compound & space group & case & theory & result \\
\hline
Ti2ZrPb3O9 & #25 & antimony substitutional on zirconium & the study of a defect (r2SCAN, along one configuration coordinate) & full width at half height of the defect luminescence band at room temperature 0.51 eV; Huang-Rhys factor of the defect 7.4 \\
ScSb3Te6 & #166 & cobalt substitutional on antimony & the study of a defect (r2SCAN+rVV10, along one configuration coordinate) & full width at half height of the defect luminescence band at room temperature 0.18 eV \\
Ba3Te2O9 & #194 & sodium substitutional on barium & the study of a defect (r2SCAN, along one configuration coordinate) & full width at half height of the defect luminescence band at room temperature 0.75 eV; Huang-Rhys factor of the defect 24.6 \\
V2Bi24O41 & #16 & yttrium substitutional on vanadium & the study of a defect (r2SCAN, along one configuration coordinate) & full width at half height of the defect luminescence band at room temperature 0.64 eV \\
LTA-type zeolite SiO2 & - & gallium substitutional on silicon & the study of a defect (r2SCAN, along one configuration coordinate) & full width at half height of the defect luminescence band at room temperature 0.92 eV; Huang-Rhys factor of the defect 19.8 \\
BiCoC3O3 & I41/amd & As on O's site & the study of a defect (r2SCAN+rVV10, along one configuration coordinate) & full width at half height of the defect luminescence band at room temperature 0.33 eV; Huang-Rhys factor of the defect 2.7 \\
α-Si3N4 & - & chromium substitutional on silicon & the study of a defect (r2SCAN, along one configuration coordinate) & full width at half height of the defect luminescence band at room temperature 0.68 eV; Huang-Rhys factor of the defect 8.6 \\
ZnCaOS & #186 & nitrogen substitutional on sulfur & the study of a defect (r2SCAN, along one configuration coordinate) & full width at half height of the defect luminescence band at room temperature 0.61 eV; Huang-Rhys factor of the defect 32.2 \\
WZn2O4 & #15 & rhodium substitutional on tungsten & the study of a defect (r2SCAN, along one configuration coordinate) & full width at half height of the defect luminescence band at room temperature 0.40 eV; Huang-Rhys factor of the defect 5.9 \\
ordered Cd0.2Zn0.8Te & #156 & gold substitutional on cadmium & the study of a defect (r2SCAN+rVV10, along one configuration coordinate) & full width at half height of the defect luminescence band at room temperature 0.23 eV; Huang-Rhys factor of the defect 9.6 \\
Bi2SrO4 & #12 & nickel substitutional on bismuth & the study of a defect (r2SCAN+rVV10, along one configuration coordinate) & full width at half height of the defect luminescence band at room temperature 0.59 eV; Huang-Rhys factor of the defect 19.0 \\
YNbO2(SeO3)2 & Cmce & Al on Se's site & the study of a defect (r2SCAN, along one configuration coordinate) & full width at half height of the defect luminescence band at room temperature 0.71 eV; Huang-Rhys factor of the defect 21.8 \\